Computed values

K2Mg(H2P2O7)2·2H2O in P-1 by r²SCAN => electron effective mass m_e* at 19° from a 0.51 m0, electron m* at 22° relative to the c axis 0.54 m0, effective mass of electrons at an angle of 25° to the crystallographic b axis 0.56 m0
EuCrO5H in P21/c by r²SCAN => electron effective mass m_e* at 6° from a 27 m0, effective electron mass at 6° to the ab-plane normal 45 m0, electron effective mass along b 50 m0
rubidium magnesium chloride RbMgCl3 in P63/mmc by r2SCAN+rVV10 => in-plane electron effective mass m*_ab 0.38 m0, electron effective mass along the c axis 0.40 m0
rubidium magnesium bismuth arsenide RbMg4Bi2As in P4/mmm by r2SCAN+rVV10 => in-plane electron effective mass m*_ab 0.33 m0, electron effective mass along the c axis 0.15 m0
MnH6S4O16 in P21/c by r2SCAN+U+rVV10 => electron effective mass m_e* at 18° from a 0.53 m0, electron effective mass along b 0.55 m0, effective electron mass at 18° to the ab-plane normal 0.57 m0
C14H20N2O3S in P-1 by r2SCAN+rVV10 => conduction-band effective mass at 10° from [110] 18 m0, conduction-band effective mass at 12° from [1−1−1] 33 m0
C7H9N2NaO6 in P-1 by r2SCAN+rVV10 => electron effective mass m_e* at 4° from a 20 m0
lanthanum osmium oxide La3OsO7 in Cmcm by r²SCAN => electron effective mass along the c axis 0.53 m0, electron mass parallel to the a-axis 4.3 m0, electron effective mass along b 7.3 m0
Ge2TeSe in R3m by r2SCAN+rVV10 => in-plane electron effective mass m*_ab 0.24 m0, electron effective mass along the c axis 0.22 m0
Na2PuTe3 in C2/m by r2SCAN+rVV10 => electron mass parallel to the a-axis 5.3 m0, electron effective mass along b 9.3 m0
RuHCl6 in C2/m by r2SCAN+rVV10 => conduction-band effective mass at 6° from [101] 5.1 m0, electron effective mass along b 6.7 m0, conduction-band effective mass at 4° from [10−1] 8.2 m0
Ca2CeThN4 in P2/m by r²SCAN => electron effective mass along b 5.2 m0, electron effective mass m_e* at 3° from a 12 m0, effective electron mass at 3° to the ab-plane normal 17 m0
Ca4AsNTe in Cmcm by r2SCAN+rVV10 => electron mass parallel to the a-axis 0.26 m0, electron effective mass along the c axis 0.27 m0, electron effective mass along b 1.0 m0
WAg3O3F3 in R3 by r²SCAN => in-plane electron effective mass m*_ab 0.53 m0, electron effective mass along the c axis 1.2 m0
silver tantalum oxide Ag2Ta4O11 in R-3c by r²SCAN => in-plane electron effective mass m*_ab 0.47 m0, electron effective mass along the c axis 0.78 m0
thallium manganese fluoride TlMnF6 in P-1 by r2SCAN+U => conduction-band effective mass at 8° from [10−1] 1.4 m0, effective mass of electrons at an angle of 7° to the crystallographic b axis 1.9 m0, conduction-band effective mass at 13° from [1−11] 4.6 m0
EuLi2SiSe4 in I-42m by r²SCAN => in-plane electron effective mass m*_ab 0.44 m0, electron effective mass along the c axis 0.35 m0
C12H8Br2CoN4 in Pnnm by r2SCAN+rVV10 => electron mass parallel to the a-axis 9.7 m0, electron effective mass along the c axis 23 m0
lithium lead vanadium chloride LiPbVCl6 in P312 by r2SCAN+U => in-plane electron effective mass m*_ab 22 m0
C16H32N2O9 in C2 by r2SCAN+rVV10 => electron effective mass along b 2.0 m0, conduction-band effective mass at 25° from [10−1] 2.5 m0, conduction-band effective mass at 10° from [101] 12 m0
yttrium uranium oxide Y3UO7 in Cmcm by r2SCAN+U => electron effective mass along the c axis 1.7 m0, electron effective mass along b 14 m0, electron mass parallel to the a-axis 25 m0
NiPS4 in P-1 by r2SCAN+rVV10 => electron m* at 14° relative to the c axis 3.3 m0, m_e* at 14° from the (010) plane normal 6.6 m0, electron effective mass m_e* at 5° from a 12 m0
BaAu2SnS4 in I222 by r2SCAN+rVV10 => electron mass parallel to the a-axis 0.32 m0, electron effective mass along b 0.45 m0, electron effective mass along the c axis 0.48 m0
SmKP2S7 in P21/c by r²SCAN => effective electron mass at 3° to the ab-plane normal 2.9 m0, electron effective mass along b 3.6 m0, electron effective mass m_e* at 3° from a 7.7 m0